Simulation summary

underdense amorphous InGaZnO4 of density 5.53 g/cm³, O atom (bonded to 1 In, 1 Ga and 1 Zn; 2.84 Å from the defect) at an O vacancy (charge 0; the missing O was bonded to 3 In and 1 Ga; nearest metals In at 1.5 Å, Ga at 1.8 Å, In at 2.6 Å, In at 2.7 Å and Ga at 3.2 Å) by LAK on r2SCAN geometries (remark: such values missed their lab check; a learned potential made the glass; includes a lasting rearrangement of the glass) => ¹⁷O NMR quadrupolar coupling parameter C_Q 4.42 MHz